Computed values

Ta2Se (space group P63/mmc) | r2SCAN+rVV10, for the best-conducting or the mean polarisation (remark: above a zero of ε1 at 1.69 eV that is too damped to count) | ħω_p of the lowest plasmon (most conductive polarisation or polarisation average) 21.93 eV
GaInZn3O6 (space group R3m) | r2SCAN | lattice thermal conductivity κ_a at 300 K from r2SCAN BTE calculations 27.74 W/(m·K) | κ_L along b at 300 K (r2SCAN, phonon BTE) 27.74 W/(m·K) | r2SCAN BTE lattice thermal conductivity along c at 300 K 14.25 W/(m·K) | phonon MFP at 50% of cumulative κ_L at 300 K from the Boltzmann transport equation with r2SCAN 124.1 nm | average lattice thermal conductivity κ_L at 300 K without isotope scattering (Boltzmann transport equation, r2SCAN) 24.18 W/(m·K) | four-phonon scattering rate of heat-carrying phonons normalized to their total rate at 300 K (Boltzmann equation, r2SCAN functional) 7.3 %
Cs2SiSe4 (space group C2/m) | r2SCAN+rVV10 | bulk modulus B_0 17 GPa
WC-type MoN (space group P-6m2), (30-31) surface | r2SCAN | surface formation energy 1.84 J/m²
LaSrLiF6 (space group P3) | HSE06 | calculated band gap 9.67 eV
Ti3Pt2Zn (space group Pmma), (100) surface | r2SCAN | electron work function 4.47 eV
W2Li2O7(011) surface (space group P-1) | r2SCAN | surface formation energy 0.38 J/m²
Ca2MnO6H6 (space group P21/c) | r2SCAN+U, with HSE06's ε∞ | total (electronic + ionic) dielectric constant 12.4
LaIrAl4 (space group Pmma) | r2SCAN | bulk modulus B_0 100 GPa
Sn2NiSr (space group Cmcm) | r2SCAN | intermediate-to-maximum principal plasma frequency ratio 0.90 | planar-surface α_s 47 % | light transmittance τ_v of a layer of thickness 200 nm under daylight illumination 0.00 % | −Re(ε)/Im(ε) at a wavelength of 555 nm 0.00 | power reflection coefficient at 555 nm 41 % | reflectance contrast between polarisations at 555 nm 7 points
Li3TbP2 (space group P-3m1) | a photodiode's simulation (drift-diffusion, with HSE06's gap and AMSET on r2SCAN's bands) | photocurrent density at saturation 2732.0 A/cm²
WAs2(20-1) surface (space group C2/m) | r2SCAN | electron work function 5.09 eV
ordered Cd0.8Zn0.2Te (space group R3m) | r2SCAN | theoretical density 5.64 g/cc | decomposition energy (negative if stable) 14 meV atom⁻¹ | E_coh 2.26 eV/atom
CsGaP (space group Immm) | HSE06 | volume 33.6 Å³/atom
double perovskite Ba2MnMoO6 (space group Fm-3m) | Boltzmann equation in the hybrid HSE06 (remark: without scattering by spins) | max-to-min anisotropy ratio of the phonon thermal conductivity at 300 K from HSE06 BTE calculations 1.00 | smallest principal value of the lattice thermal conductivity tensor at 300 K (HSE06) 3.22 W/(m·K) | average lattice thermal conductivity at 300 K from the Boltzmann transport equation (HSE06) 3.22 W/(m·K)
Cr2MnO4 (space group Fd-3m) | r2SCAN+U+rVV10 | total magnetic moment per atom 0.14 μB/atom [expt.: saturation moment per atom = 0.171 μB (spinel)]
Ru2DySi2(001) surface (space group I4/mmm) | r2SCAN | surface formation energy 1.63 J/m²
IrBaO4 (space group P-1) | Boltzmann equation in r2SCAN | proportion of κ_L due to wave-like phonon tunnelling at 300 K (Boltzmann equation, r2SCAN) 11.94 % | mean phonon Γ/ω at 300 K (r2SCAN BTE) 3.93 %
Sr2GaSbO6 (space group I4/m) | r2SCANh | formation enthalpy -2.48 eV/atom
W4Nb3La7O30 (space group R3) | HSE06 | total magnetic moment per atom 0.00 μB/atom
Hf2Pt (space group I4/mmm) | r2SCAN | √⟨v_F²⟩ 6.73 10⁵ m/s | plasma frequency along the a axis 5.37 eV | plasma energy along the b direction 5.37 eV | plasma energy along the c direction 5.22 eV
BeCd3Se4 (space group I-42m) | HSE06 | largest principal value of the lattice thermal conductivity tensor at 300 K (HSE06, phonon BTE) 5.83 W/(m·K)
Hf6CN2(10-10) surface (space group P-31m) | r2SCAN | electron work function 3.21 eV
Ga9Mg2La3 (space group Immm) | r2SCAN | formation enthalpy -0.57 eV/atom
ScTiRu2 (space group Fm-3m) | r2SCAN | formation enthalpy -0.70 eV/atom
Mg3TeSe2 (space group Cmc21) | r2SCAN | theoretical density 3.47 g/cc | decomposition energy (negative if stable) 8 meV atom⁻¹ | E_coh 3.40 eV/atom
weberite Ca2Sb2O7 | DD-r2SCANH with spin-orbit coupling | calculated band gap 5.13 eV [expt.: band gap = 3.9 eV (weberite)]
AlPtBa2 (space group R3m) | PBEsol | total magnetic moment per atom 0.00 μB/atom
Ga4RhNi3 (space group R3) | PBEsol | volume 12.7 Å³/atom
CaGeN2 (space group I-42d) | HSE06 | volume 13.2 Å³/atom
DyNi2Ga (space group Pna21) | r2SCAN (remark: 4f moments left out) | total magnetic moment per atom 0.00 μB/atom
VOF (space group Pmn21) | r2SCAN+U | volume 11.0 Å³/atom